Q: What does MN15 give for Rb2TeBr4I2 (space group C2/m, monoclinic)?
A: The calculated electronic band gap is 3.81 eV.

Q: What does PBEsol give for the neutral point defect Vac_Mo (next to 6 Mo and 2 V) in Mo8V (space group I4/mmm, tetragonal) (supercell of 27 atoms, under molybdenum-rich conditions)?
A: The ΔEf is 3.55 eV.

Q: What does LDA give for GaBa (100) (space group I4/mmm, tetragonal) (film thickness 14.6 Å)?
A: The average DOS within approximately ±0.2 eV of the Fermi level is 0.837 states/eV per atom.

Q: What does SCAN+rVV10 give for the point defect Cd_Fe in D019 SnFe3 (1/18 substitution)?
A: The average DOS within approximately ±0.4 eV of the Fermi level is 0.562 states/eV per atom, the spin polarisation near the Fermi level is -35.46 %, the total spin magnetic moment of the cell is 45.73 μ_B and the maximum local spin moment is 2.786 μ_B.

Task: estimate the HSE06 result for the (101) surface of Ti3Nb2Ru5 (space group P4/mmm) (6.0 Å film) (remark: doubtful: it includes the strain energy of another functional's geometry).
Answer: specific surface energy 3.03 J m-2

Q: What does PBEsol give for the (11-20) surface of RhZn2Ga (space group P63/mmc) (10.4 Å film)?
A: The average DOS within approximately ±0.2 eV of the Fermi level is 0.433 states/eV per atom.

Q: What does SevenNet-l3i5 (machine-learned potential) give for ZnAg2F5 (space group Cmcm, orthorhombic)?
A: The lowest q = 0 optical phonon frequency ν_opt (minus sign if imaginary) is 16.56 cm^-1.

Task: estimate the r2SCAN+SOC result for the neutral point defect Pd_Pt in CuPdPtHf (space group I-4m2, tetragonal) (32 atoms per supercell).
Answer: average DOS within approximately ±0.4 eV of the Fermi level 0.345 states/eV per atom

Task: estimate the HSE06 result for Zn4Pt5Sc (110) (space group P4/mmm, tetragonal) (film thickness 8.2 Å).
Answer: calculated electronic band gap 0.00 eV

Task: estimate the PBEsol result for hcp Al (space group P63/mmc).
Answer: average DOS within approximately ±0.4 eV of the Fermi level 0.403 states/eV per atom

Q: What does r²SCAN give for Zr6CN2 (10-10) (space group P-31m, trigonal) (film thickness 4.9 Å)?
A: The work function φ is 3.03 eV.

Q: What does TM give for the (010) surface of La4Br5Cl (space group C2/m) (8.0 Å film)?
A: The average DOS within approximately ±0.2 eV of the Fermi level is 0.895 states/eV per atom.

Q: What does DD-PBE0 give for the point defect Co_Ge in orthorhombic GeSe (1/16 substitution)?
A: The calculated widest band gap in the vicinity of the Fermi level is 0.838 eV, the calculated HOMO-LUMO energy gap ΔEHL is 0.838 eV, the total spin magnetic moment of the cell is 3 μ_B and the maximum local spin moment is 2.307 μ_B.
As measured, undoped GeSe (orthorhombic, Pnma) has a band gap of 1.16 eV.

Task: estimate the rev-vdW-DF2+SOC result for a (001)-oriented slab of AlCuV (approximately 8 Å thick, with Ag on the outermost Cu sites).
Answer: work function φ 4.79 eV

Task: estimate the HSE06 result for SnRbCl2I (space group P-1, triclinic).
Answer: mean atomic volume 39.1 A^3/atom

Task: estimate the rVV10 result for the point defect Bi_P in HgAsP (space group P3m1, trigonal) (1/9 substitution).
Answer: average DOS within approximately ±0.4 eV of the Fermi level 0.101 states/eV per atom

Q: What does r²SCAN give for the neutral point defect V_Zn (site 2 of 2) in GaZn2Ir4Mg (space group P4/mmm, tetragonal) (32 atoms per supercell)?
A: The average displacement of first-nearest-neighbor atoms away from the defect site is -0.007 angstrom and the largest displacement magnitude among host-lattice atoms is 0.054 angstrom.

Q: What does r2SCAN+D3(BJ) give for InRuSc (space group I4mm, tetragonal) (remark: doubtful: the gap is so narrow that the bands may be inverted)?
A: The electron effective mass m* is 2.68 m_e.

Q: What does PBEsol give for a neutral Co vacancy (3-fold site) in LaCo12B6 (space group R-3m) (38-atom cell)?
A: The average displacement of first-nearest-neighbor atoms away from the defect site is -0.029 angstrom and the largest displacement magnitude among host-lattice atoms is 0.079 angstrom.

Task: estimate the SG4 result for Ag4Mg2Ba (space group I4/mmm, tetragonal).
Answer: average DOS within approximately ±0.4 eV of the Fermi level 0.393 states/eV per atom

Q: What does PBEsol give for Y4SnSbS2 (space group P2/m)?
A: The calculated electronic band gap is 0.00 eV.

Task: estimate the PBEsol result for LaBaNO (010) (space group Pca2_1, orthorhombic) (film thickness 8.6 Å).
Answer: calculated electronic band gap 0.63 eV

Task: estimate the MACE-MPA-0 (machine-learned potential) result for Bi3TaLi12O16 (space group R3m, rhombohedral).
Answer: polycrystalline shear modulus in the Voigt-Reuss-Hill approximation 48.70 GPa, Hill Young's modulus EH 122.4 GPa, largest normal-mode wavenumber at the simulation cell's Brillouin-zone center 774.6 cm^-1, enthalpy of mixing ΔH_mix from the I-43m end members Li3BiO4 and Li3TaO4 -8.598 meV per atom, Voigt-Reuss-Hill Poisson ratio ν_VRH 0.257 and longitudinal wave velocity of the polycrystalline aggregate 5.126 km/s

Task: estimate the r2SCAN+D3(BJ)+SOC result for the neutral point defect V_P (next to 1 Al and 3 Ga) in AlGa4P3Sb2 (space group Cm, monoclinic) (30-atom supercell, referenced to the pure elements).
Answer: ΔEf 3.74 eV